amorphous 2:1:3 indium-gallium-zinc oxide, Zn atom (bonded to 4 O; to 5 O without the defect; 2.37 Å from the defect) at an O vacancy (charge 0; the missing O was bonded to 2 In and 1 Zn; nearest metals In at 1.7 Å, In at 2.2 Å, Zn at 2.4 Å, In at 3.0 Å and In at 3.1 Å)
functional: r²SCAN
remark: not checked against measurements; a learned potential made the glass; with the core hole its sign may differ
initial-state Zn 1s binding-energy shift (relative to its element's mean in the defect-free film): 0.25 eV
initial-state Zn 1s binding-energy shift (relative to the same atom without the defect): 0.69 eV

wurtzite aluminium nitride (P63mc, #186), Li_Al-O_N associate, charge 0, spin 1/2, about Cs symmetry, nucleus: Al with 4 N at 1.87 to 1.89 Å, 1.89 Å from the atom with the most spin
functional: PBEsol on HSE06 geometries
remark: the isotropic part lacks core polarization
isotropic ²⁷Al hyperfine coupling a: -18.4 MHz
axial ²⁷Al hyperfine coupling b (A∥ = a + 2b): 0.97 MHz

perovskite SrZrO3 supercell of 8 formula units with 2 Sr replaced by Bi and another 1 Sr removed, lowest in energy of the configurations tested, no applied stress, space group Pm
functional: HSE06 on r2SCAN+rVV10 geometries
remark: not checked against measurements
computed band gap: 4.81 eV

zircon-type ZrSiO4, interstitial N (N_i) diffusion, path: the lowest for long-range travel, charge +3
functional: r²SCAN
remark: not checked against measurements
lowest principal value of the saddle's elastic dipole less the ground state's orientation average (positive if it expands the crystal): -2.3 eV
middle principal value of the saddle's elastic dipole less the ground state's orientation average (positive if it expands the crystal): 5.2 eV
highest principal value of the saddle's elastic dipole less the ground state's orientation average (positive if it expands the crystal): 7.8 eV

rhombohedral Bi2Se3 (R-3m), interstitial O
functional: DD-RSH-CAM
distance from the O atom to its nearest neighbour, Se (charge 0): 2.08 Å
distance from the O atom to its nearest neighbour, Bi (charge -2): 2.18 Å

bare (110) surface of RuO2, ordered monolayer of the amine C12H27N (R-NH2 → RNH2*, R = dodecyl), areal density 5.1 nm⁻², 2-molecule supercell
functional: BEEF-vdW on rev-vdW-DF2 geometries
remark: this kind of calculation missed its lab check; r2SCAN+rVV10's magnetism here may be an artefact; such changes were mostly too negative; not every molecule is bonded to the surface; without spin, though the layer may be magnetic
change in work function on coating: -1.43 eV

α-quartz silicon(IV) oxide, C_O-Li_i associate, charge 0, spin 1/2, about C1 symmetry, nucleus: Si with 3 O at 1.60 to 1.66 Å and 1 C at 1.86 Å, part of the defect, 1.86 Å from the atom with the most spin
functional: HSE
net spin on the atom (in its Voronoi cell): 0.014 electrons
net s spin on the atom (in its PAW sphere): -0.005 electrons
net p spin on the atom (in its PAW sphere): -0.005 electrons
net d spin on the atom (in its PAW sphere): 0.007 electrons

beta-trisilicon tetranitride (P63/m, #176), Hf_Si-Hf_Si associate, charge -1, spin 1/2, about C1 symmetry, nucleus: Si with 4 N at 1.66 to 1.74 Å, 3.06 Å from the atom with the most spin
functional: HSE
net spin on the atom (in its Voronoi cell): 0.010 electrons
net s spin on the atom (in its PAW sphere): 0.005 electrons
net p spin on the atom (in its PAW sphere): 0.006 electrons
net d spin on the atom (in its PAW sphere): 0.001 electrons

gas-phase reaction Ru(EtCp)(dmpd) + Si(NH2)4 → Ru(dmpd)(NH2) + Si(NH2)3(cyclo[C(CH2CH3)CHCHCHCH]), second reactant: a molecular model of an amino group; surface modeled: silicon nitride; dmpd: 2,4-dimethylpentadienyl
functional: PW6B95-D3(BJ)//ωB97X-D3(BJ)
remark: not checked against measurements; another of the model's groups binds in the highest saddle, which may lie too low; a lower saddle may exist
transition-state enthalpy at 298 K (relative to the separated reactants, singlet path, step 2 of 2): 225.4 kJ/mol

tetragonal (P42/nmc) HfO2 with S on 6.25% of the anion sites, stress-free, Hf32O60S4 cell
functional: r2SCAN+rVV10
remark: this method missed its lab check; the tetragonal cell is distorted, and is tetragonal only on average; linear only in small fields
mean static permittivity (at fixed strain): 30.1
lowest principal static permittivity (at fixed strain): 19.9
middle principal static permittivity (at fixed strain): 33.7
highest principal static permittivity (at fixed strain): 36.5

Cl replacing Co at the coincidence-site interface joining the (001) face of B20 CoSi to the (0001) face of Ti, one impurity atom per 1.15 nm², near-coincidence match of 6:15 surface cells, in-plane rotation 0°, misfit accommodated by straining the titanium 3.4% and -0.5%
functional: GGA-PBEsol
remark: the same calculation in r2SCAN missed its lab check; an idealized interface, with no sites tried inside the Ti; the partner has distorted; a lower, rearranged form isn't counted; the interface was relaxed in a higher electronic state; the conductor would break within itself first
Rice-Wang change in the work of separation per solute atom (negative if embrittling) (solute on the Ti fracture surface): -3.13 eV

wurtzite gallium mononitride, B_Ga-In_Ga associate, charge +1, spin 1/2, about C1 symmetry, nucleus: B with 3 N at 1.51 to 1.54 Å, part of the defect, 2.78 Å from the atom with the most spin
functional: HSE
remark: in a test radical the isotropic part was over 25% off the all-electron value
isotropic ¹¹B hyperfine coupling a: -0.08 MHz
axial ¹¹B hyperfine coupling b (A∥ = a + 2b): 0.68 MHz

anatase titanium(IV) oxide, Al_Ti-Y_Ti associate, charge -1, spin 1/2, about Cs symmetry, nucleus: Ti with 6 O at 1.83 to 2.16 Å, 2.16 Å from the atom with the most spin
functional: DD-PBE0 on HSE06 geometries
remark: this charge is never the stable one
isotropic ⁴⁷Ti hyperfine coupling a: 2.52 MHz
axial ⁴⁷Ti hyperfine coupling b (A∥ = a + 2b): -0.14 MHz
quadrupole coupling eQVzz/h of ⁴⁷Ti: 33.0 MHz
net spin on the atom (in its Voronoi cell): -0.019 electrons

Ge dangling bond (backed by two O and one Ge) with Sb in place of the Ge near the interface of GeO2 on Ge(001) (model 2), in the amorphous GeO2, 1.2 Å away from interface 1
functional: HSE
remark: one site in one model; shallow levels aren't counted
stable charge across the gap of Ge: 0.00 e

m-phase ZrO2 (P21/c) containing zinc at 6.25% and molybdenum at 6.25% of all cations, zero external stress, random alloy modelled by one Zr28Zn2Mo2O64 SQS
functional: HSE
mean static permittivity (at fixed strain): 22.0
lowest principal static permittivity (at fixed strain): 17.6
middle principal static permittivity (at fixed strain): 23.4
highest principal static permittivity (at fixed strain): 25.0

ferroelectric orthorhombic hafnium(IV) oxide, Al_Hf-Ta_Hf associate, charge +1, spin 1/2, about C1 symmetry, nucleus: Hf with 7 O at 2.01 to 2.33 Å, 2.33 Å from the atom with the most spin
functional: HSE
remark: the electron may be partly the host's own; the isotropic part lacks core polarization
principal ¹⁷⁷Hf hyperfine value (smallest in size): -8.26 MHz
principal ¹⁷⁷Hf hyperfine value (middle in size): -8.37 MHz
principal ¹⁷⁷Hf hyperfine value (largest in size): -8.81 MHz

Ti5Si3 (pentatitanium trisilicide) (P63/mcm, #193), vacancy-mediated Mg diffusion, substituting for Ti, as a complex with a vacant Ti site
functional: r²SCAN
remark: this method missed its lab check; a structure wasn't relaxed in its final electronic state
activation energy of diffusion at a fixed vacancy concentration: 2.73 eV

Fe_Ga with added H near the a-HfO2/a-InGaZnO4 interface, in the amorphous InGaZnO4, 2.9 Å away from interface 1
functional: HSE
remark: one site in one model; this method missed its lab check
isotropic Fe-57 hyperfine coupling of the atom with the most spin (charge state 0): -30.1 MHz

fluorinated (110)-oriented rutile SnO2 with a surface fluorine concentration of 9.3 atoms nm⁻², reaction Sn* + 4 F* + 2 N2H4(g) → Sn vacancy + SnF4(N2H4)2(g) at a top Sn atom (originally bonded to 5 O and 1 F), lateral cell area of 1.29 nm²
functional: rev-vdW-DF2//r2SCAN+rVV10
remark: not checked against measurements; sensitive to the slab's thickness
overall reaction energy per atom removed: 2.19 eV

solid Tl(acac), molecular crystal, space group Iba2, 4 formula units per primitive cell
functional: rev-vdW-DF2
remark: this method missed its lab check on differences between like compounds; melting and decomposition are ignored; this method overstates metal-organics' vapor pressures, on average over tenfold; the molecule's bonding changes as it leaves the crystal; this functional's sublimation energies depend on the pseudopotentials
log10 of the vapor pressure in Pa (25 °C): -1.9
log10 of the vapor pressure in Pa (75 °C): 0.6
log10 of the vapor pressure in Pa (125 °C): 2.4
log10 of the vapor pressure in Pa (175 °C): 3.8
sublimation temperature at a vapor pressure of 1 Torr: 390 K

(110)-oriented germanium with hydrogen surface termination outside the reaction site, band of the antisymmetric B-H stretch of BH2 bonded to two Ge (one mode per cell) at the reacting site after the step B2H6(g) → BH3* + BH3(g) (at two bonded surface atoms (bare Ge and bare Ge)), lateral cell size 1.4 nm²
functional: GGA-PBEsol
remark: the product may have lower forms
harmonic wavenumber: 2584 cm-1

ZrC (zirconium(IV) carbide) (Fm-3m, #225), Y_Zr defect
functional: r²SCAN
Bader charge of Y: 1.76 e
magnetic moment of Y: 0 μB
relaxation volume: 5.1 Å³
shortest Y-C distance: 2.43 Å

bare 4H-SiC(11-20), C atom (in CH3O; bonded to 3 H and O) of reacted MeOH (split into CH3O (on Si) and H (on C)), coverage 0.93 per nm²
functional: r2SCAN+rVV10
remark: other products may be lower
shortest bond length C-H: 1.09 Å
longest bond length C-H: 1.10 Å
bond length C-O: 1.42 Å
height above the adsorbate-free surface's top heavy atom: 2.3 Å

the aqueous cleavage of the Al-O bond of [Al(OH)3-OSi(OH)3]⁻ (a cluster model of a silicate of Al) by H2O2 (keeping its O-O bond), 3 further explicit waters, etchant at 1 mol/L, a path on which the metal first binds the new group
functional: ωB97M-V/SMD//B3LYP-D4
remark: this method missed its lab check; includes the metal's uptake of water; the metal may hold too few waters; forms with a further bridge, which can be much lower, were left out
electronic energy of the first transition state relative to the separated reactants (Al-O forms and H transfer): -4.4 kJ/mol